Simulation summary

Calculations on the reactant complex of the gas-phase protolysis AlCl3 + CH3CH2OH → Al(CH3CH2O)Cl2 + HCl (singlet) with ωB97X-D3(BJ) yield an entropy relative to the separated reactants at 298 K and 1 bar of -156.5 J/(mol K) and a Σq_Hirshfeld (atoms of reactant 1) of -0.32 e.
With ωB97X-D3(BJ), we obtain for the reactant complex of the gas-phase abstraction Cu(Me-amd) + OH → Cu(CH3NC(CH3)NCH2) + H2O (doublet; Me-amd: N,N'-dimethylacetamidinate) an entropy relative to the separated reactants at 298 K and 1 bar of -131.3 J/(mol K), a Cu–O bond length (additional bond between the reactants) of 1.78 Å, a Mayer bond order (MBO) of the additional Cu–O bond linking the reactants of 1.07, a Σq_Hirshfeld (atoms of reactant 1) of 0.36 e and a total spin population on the atoms of the first reactant of 0.83.
Calculations on the reactant complex of the gas-phase reaction Ru(C2H5)Cp(CO) + Si(NH2)(OSiH3)3 → RuH(NHSi(OSiH3)3)(C2H5)Cp(CO) (singlet; second reactant: a molecular model of an amino group on oxide; surface modeled: silicon oxynitride) with ωB97X-D3(BJ) yield an entropy relative to the separated reactants at 298 K and 1 bar of -221.5 J/(mol K) and a Σq_Hirshfeld (atoms of reactant 1) of -0.11 e.
With ωB97X-D3(BJ), we obtain for the encounter complex for gas-phase conversion of ScH2Cl and SiH4 into ScH3 and SiH3Cl by ligand exchange (singlet spin state) an entropy relative to the separated reactants at 298 K and 1 bar of -124.7 J/(mol K), a Sc–Si bond length (additional bond between the reactants) of 2.80 Å, a Mayer bond order (MBO) of the additional Sc–Si bond linking the reactants of 0.35, a Sc–H bond length (additional bond between the reactants) of 2.29 Å, a Mayer bond order (MBO) of the additional Sc–H bond linking the reactants of 0.13 and a H–Si bond length (additional bond between the reactants) of 2.39 Å.
Calculations on the product complex of the gas-phase ligand exchange Sc(N(CH3)2)3 + Si2H6 → ScH(N(CH3)2)2 + CH3N(CH3)SiH2SiH3 (singlet spin state) with ωB97X-D3(BJ) yield an entropy relative to the separated reactants at 298 K and 1 bar of -177.6 J/(mol K) and a Σq_Hirshfeld (atoms of reactant 1) of 0.12 e.
With ωB97X-D3(BJ), we obtain for the prereaction complex for gas-phase formation of Zr(CH3O)3Cl and HCl from Zr(CH3O)2Cl2 and CH3OH by protonolysis (singlet spin state) an entropy relative to the separated reactants at 298 K and 1 bar of -151.9 J/(mol K) and a Σq_Hirshfeld (atoms of reactant 1) of -0.22 e.
With ωB97X-D3(BJ), we obtain for the reactant complex of the gas-phase ligand exchange Cu(hfac)(vtms) + BH3 → CuH(vtms) + BH2OC(CF3)(CHC(CF3)(O)) (singlet; hfac: hexafluoroacetylacetonate, vtms: vinyltrimethylsilane, SiC5H12) an entropy relative to the separated reactants at 298 K and 1 bar of -155.2 J/(mol K), a C–B bond length (additional bond between the reactants) of 1.75 Å, a Mayer bond order (MBO) of the additional C–B bond linking the reactants of 0.65 and a Σq_Hirshfeld (atoms of reactant 1) of 0.37 e.
Calculations on the prereaction complex for gas-phase formation of Ta(CH3CH2O)Cl4 and HCl from TaCl5 and CH3CH2OH by protonolysis (singlet spin state) with ωB97X-D3(BJ) yield an entropy relative to the separated reactants at 298 K and 1 bar of -154.5 J/(mol K) and a Σq_Hirshfeld (atoms of reactant 1) of -0.25 e.